Calculations on the reaction Si2H6 → SiH3* + SiH3* on amorphous HfO2 with 6.7 OH per 100 Å² of surface (1.19 nm² cell, gas at 10 Pa) with transition-state theory on rev-vdW-DF2//r2SCAN+rVV10 (remark: this method missed its lab check on sticking probabilities; one patch of a glass that a learned potential made; other bonds change too; the product can fall back, so it assumes a further step that takes 1 s; with estimated vibrations) yield a log10 of the net rate per site in s⁻¹ at 150 °C, ignoring competing reactions of -9.2, a log10 of the net rate per site in s⁻¹ at 250 °C, ignoring competing reactions of -10.1, a log10 of the net rate per site in s⁻¹ at 350 °C, ignoring competing reactions of -10.6 and a log10 of the net rate per site in s⁻¹ at 450 °C, ignoring competing reactions of -11.0.